DFT-PBEsol gives NZnZr2 in R3m (in the unit cell of MgZr2N) a calculated band gap E_g of 0.00 eV.
hybrid DFT (HSE06) predicts that CdGaAlSSe3 in P1 (+2% biaxial strain in the (001) plane, other dimensions held) has a calculated band gap E_g of 2.79 eV.
HISS gives Cd3Zn3S2Se4 in P3m1 a calculated band gap E_g of 2.16 eV.
r²SCAN+rVV10 predicts that ordered In0.75Ga0.25P0.5Sb0.5 in Cm (at 2 GPa) (remark: doubtful: the gap is so narrow that the bands may be crossed or inverted) has a calculated band gap E_g of 0.08 eV.
DD-RSH-CAM gives AuClINa in R3m a calculated band gap E_g of 5.13 eV.
hybrid DFT (HSE06) gives AlCr2Mn3 in P4/mmm (at 5 GPa) a calculated band gap E_g of 0.00 eV.
hybrid DFT (HSE06) gives ordered Ba2GeSe0.5S3.5 in P1 a calculated band gap E_g of 3.26 eV.
hybrid DFT (HSE06) predicts that CO2 in Cc has a calculated band gap E_g of 9.44 eV.
DFT (r2SCAN) predicts that ordered Cd0.75Mg0.25S0.75Te0.25 in P3m1 has a calculated band gap E_g of 0.62 eV.
hybrid DFT (HSE06) predicts that Fe3Si2W in P4/mmm has a calculated band gap E_g of 0.00 eV.
r²SCAN+rVV10 predicts that cubic AsB in F-43m (+3.38% shear deformation between [110] and [001]) has a calculated band gap E_g of 1.15 eV. Experiment gives unstrained AsB (zincblende, F-43m) a band gap of 1.82 eV.
LC-ωPBE gives ordered Ge0.25Si0.75 in I-42d (-3% strain applied along the [100] axis) a calculated band gap E_g of 4.71 eV.
DFT (LDA) predicts that ordered PdSi0.5Ge0.5S4 in P-1 has a calculated band gap E_g of 0.26 eV.
WC gives ordered Sr2OI1.5Br0.5 in Cm a calculated band gap E_g of 3.40 eV.
GLLB-SC gives PtSe6Sn2 in P-31m (biaxial ε_∥ = -0.75%, (0001) plane) a calculated band gap E_g of 1.54 eV.
optB86b-vdW gives Ta5Ni in P-1 a calculated band gap E_g of 0.00 eV.
HISS gives CaPdAl6 in P4/mmm a calculated band gap E_g of 0.00 eV.
GW (G0W0@PBEsol) gives Li3Sb in Fm-3m a calculated band gap E_g of 1.35 eV. Measurements on it find a band gap of 1.25 eV (β).
HISS predicts that Ag2PbS4Sr in I-42m (+1.5% strain applied along the [100] axis) has a calculated band gap E_g of 0.00 eV.
hybrid DFT (HSE06) predicts that MgS4W in P2/c (biaxial ε_∥ = -1.5%, (100) plane) has a calculated band gap E_g of 0.48 eV.
v2-sregTM predicts that ordered Hf0.5Zr0.5PS in Imm2 (in the unit cell of HfZrAs2S2) has a calculated band gap E_g of 0.00 eV.
rev-vdW-DF2 gives ordered Ta0.75Nb0.25N in P-6m2 a calculated band gap E_g of 0.00 eV.
DFT (r2SCAN) gives RuZr in R-3m a calculated band gap E_g of 0.00 eV.
hybrid DFT (HSE06) predicts that Cu4Te4Ti in I-42m has a calculated band gap E_g of 1.58 eV.